Simulation summary

PBEsol predicts that a two-dimensional structure of ordered W<sub>0.4</sub>Mo<sub>0.6</sub>Se<sub>2</sub> has an electron affinity of 3.69 eV.

r2SCAN+SOC predicts that AlGa<sub>2</sub>N<sub>2</sub>P (100) in Imm2 (6.8 Å film) has an electron affinity of 3.53 eV.

HSE06 gives a sheet of Hf3TiS4Se4 an electron affinity of 5.17 eV.

PBEsol predicts that Sn<sub>5</sub>S<sub>6</sub> (010) in C2/m (11.2 Å film) has an electron affinity of 4.48 eV.

r²SCAN gives ULiN<sub>2</sub> (001) in I4<sub>1</sub>/amd (16.5 Å film) an electron affinity of 1.81 eV.

vdW-DF-cx predicts that a two-dimensional structure of NbSe<sub>2</sub>I<sub>2</sub> has an electron affinity of 3.98 eV.

LDA gives Zn<sub>2</sub>HgS<sub>3</sub> (11-20) in R3m (7.8 Å film) an electron affinity of 4.55 eV.

PBEsol gives scandium vanadate (010) in P2/c (5.2 Å film) an electron affinity of 4.92 eV.

r²SCAN predicts that a (11-20) film of Y2CF2 (about 7 Å thick (on the ordered crystal's own axes)) has an electron affinity of 1.58 eV.

r²SCAN predicts that silver tellurite (001) in P2<sub>1</sub>/c (10.8 Å film) has an electron affinity of 3.22 eV.

PBEsol gives the (010) surface of In3Al2PSb4 in Cm (6.6 Å film) an electron affinity of 4.72 eV.

r2SCAN+rVV10 predicts that pyrite-type lead dioxide (001) (10.8 Å film) has an electron affinity of 7.53 eV.